r2SCAN run on FePd₅ [Cmmm] finished: largest site-resolved magnetic moment = 3.60 μB, net magnetization = 0.70 T, magnitude of the spin polarisation P at the Fermi energy = 66 %, energy of the lowest non-ferromagnetic order relative to the ferromagnetic state = 72 meV per magnetic atom